Computed values

Crystal  Space group  Functional  Remark  E_f [eV atom⁻¹]
tetragonal LaCu4In2  I4/mmm  AM05  doubtful: it includes the strain energy of another functional's geometry  -0.18
monoclinic LaY3O8  Cm  MACE-MPA-0 (machine-learned potential)  -  -3.03
Zn3PCl3  Pm  DFT-r2SCAN  -  -0.99
tetragonal Mg2SnGeP4  I-4  MS-B86bl  doubtful: it includes the strain energy of another functional's geometry  -0.34
orthorhombic K2TlCl3  Immm  DFT-PBEsol  -  -1.66
orthorhombic K4SiGeP4  I222  AM05  -  -0.42
Al5Sb3As2  Cm  DFT-HSE06  -  -0.40
rhombohedral NaAlTe2  R-3m  MS-B86bl  -  -0.66